Calculated properties

Interstitial Ta diffusion in ZnS (zinc monosulfide) (zinc-blende, net charge +4, unpaired electrons: 1) was studied in RPA+ on r²SCAN's orbitals (remark: In r2SCAN a form with the displaced host atom further from the guest, or the host further rearranged, lies up to 0.2 eV below the lowest compact form; this method missed its lab check), where its 3D migration barrier equals 0.99 eV.
Within RPA+ on r²SCAN's orbitals, interstitial C diffusion in Y₂O₃ (yttrium sesquioxide) (bixbyite, net charge +4) (remark: this method missed its lab check) is found to have a 3D migration barrier of 2.08 eV.
Al-vacancy-assisted migration of Al-site Ge in AlN (aluminium nitride) (wurtzite, doubly negative) was studied in HSE06 hybrid DFT (remark: this method missed its lab check), where its migration barrier in the (0 0 1) plane equals 2.50 eV.
Within RPA+ on r²SCAN's orbitals, interstitial Fe diffusion in BN (boron nitride) (hexagonal, singly positive, unpaired electrons: 3) (remark: this method missed its lab check) is found to have a migration barrier in the (0 0 1) plane of 0.34 eV.
Within HSE06 hybrid DFT, N migration by the vacancy mechanism in WSe2 (P63/mmc) (bulk 2H, on Se's site, paired with a vacancy of Se, charge +1) is found to have a migration barrier in the (0 0 1) plane of 3.57 eV and a maximum E_saddle among steps that move the dopant of 3.57 eV.
Within HSE06 on a learned potential's paths, Ca diffusion via vacancies in monoclinic CaGe₂O₅ (ion charge: 2, path: the easiest) is found to have a migration barrier of 3.13 eV.
O-vacancy-assisted migration of O-site C in HfO₂ (hafnium(IV) oxide) (P2₁/c) (monoclinic, net charge 0) was studied in HSE06 hybrid DFT, where its migration barrier along [0 1 0] equals 2.75 eV and its maximum E_saddle among steps that move the dopant equals 2.75 eV.
Within HSE06 hybrid DFT, N-vacancy-assisted migration of N-site S in Si₃N₄ (trisilicon tetranitride) (P6₃/m) (β-phase, doubly positive) is found to have a 3D migration barrier of 5.14 eV and a maximum E_saddle among steps that move the dopant of 5.14 eV.